According to LDA, NiPt₂Co [Pmmm] ((001) plane strained biaxially by -4.5%, remaining dimensions unchanged) has a net moment of 0.58 μB per atom.

According to LAK, AlAsO₄ [P3₁21] (fixed AlPO₄ cell) has a mean electron mass of 0.46 electron masses.

At the PET-OMAD-S (machine-learned potential) level, AlGaP2 [P-4m2] (-2.25% uniaxial strain along [110], other dimensions held) shows a lowest optical phonon at the zone centre (negative if imaginary) of 104.2 cm⁻¹.

At the PW91 level, TiW₂HfO₈ [P2/m] (remark: doubtful: it includes the strain energy of another functional's geometry) shows an energy of formation of -2.55 eV per atom.

At the PW91 level, GaBP₂ [P3m1] (+1% (0001) biaxial strain) shows a lowest optical phonon at the zone centre (negative if imaginary) of 117.6 cm⁻¹.

At the PET-OMAD-S (machine-learned potential) level, In2GaAs3 [I-4m2] (+1.5% biaxial strain in the (001) plane) shows an energy relative to the unstrained cell of 2.534 meV/atom and a mean in-plane stress, positive in tension of 0.995 GPa.

At the LDA level, Zn₃SiS [P3m1] shows a density of states within about 0.2 eV of the Fermi level of 0.165 states/eV per atom.

At the r2SCAN level, Cs₂ClBr [P4/mmm] (+3% (001) biaxial strain) shows a hole mass (harmonic mean over directions) of 1.215 m_e, an energy relative to the unstrained cell of 7.043 meV/atom and a mean in-plane stress, positive in tension of 1.046 GPa.